Q: What does ωB97M-V//ωB97X-D3(BJ) give for the gas-phase ion-pair formation e⁻ + SiMe2(OSiH3) → SiMe2⁺ + SiH3O⁻ + e⁻ (remark: not checked against measurements)?
A: The thermochemical reaction threshold ΔE(0 K) is 8.97 eV.

Q: What does PBE0-D3(BJ)//ωB97X-D3(BJ) give for the gas-phase dissociative electron attachment e⁻ + GaH(PH3) → Ga(PH3) + H⁻ (remark: not checked against measurements)?
A: The thermochemical reaction threshold ΔE(0 K) is 2.08 eV.